Crystal; System; Theory; Remark; Segregation energy from an interstitial site in bulk NiSi2 (negative if bound) (most stable site) [eV]
interstitial F at a Σ5 (310)[001] symmetric tilt grain boundary in C1-structured NiSi2; 1 solute atom per 0.92 nm²; DFT (PBEsol); not checked against measurements; -2.07